Within DFT-r2SCAN, Sn$_4$AlCu$_3$Ir$_2$Hf$_5$ [C2, #5] is found to have a formation energy of -0.58 eV/atom.

Within DFT-r2SCAN, Ta15SnGeC14 [P-3m1] is found to have a formation energy of -0.62 eV/atom.

Within DFT-HSE06, ordered CaHf$_{0.25}$Ti$_{0.75}$O$_3$ [P2$_1$/c, #14] is found to have a formation energy of -3.31 eV/atom.

Within DFT-r2SCAN, PbGaF7 [P21] is found to have a formation energy of -2.40 eV/atom.

Within DFT-r2SCAN, NiPtP4 [Pna21] is found to have a formation energy of -0.59 eV/atom.

Within DFT-r2SCAN, Mo$_2$Ta$_2$Mg$_3$Si$_2$N$_{10}$ [P$\bar{3}$m1, #164] is found to have a formation energy of -1.14 eV/atom.

wurtsalt ZrZnN$_2$ was studied in DFT-r2SCAN, where its formation energy equals -1.12 eV/atom.

Within DFT-r2SCAN, MgPd6In5 [Cmmm] is found to have a formation energy of -0.62 eV/atom.

Within DFT-HSE06, Ba$_8$S$_7$ [Fm$\bar{3}$m, #225] is found to have a formation energy of -2.13 eV/atom.

Within DFT-r2SCAN, Cu$_3$Li [Pmmn, #59] is found to have a formation energy of 0.00 eV/atom.

IrMg$_2$Si [P6$_3$/mmc, #194] was studied in DFT-r2SCAN, where its formation energy equals -0.64 eV/atom.

Within r2SCAN+rVV10, Nb$_3$Ta$_4$Te$_{14}$ [C2/m, #12] is found to have a formation energy of -0.48 eV/atom.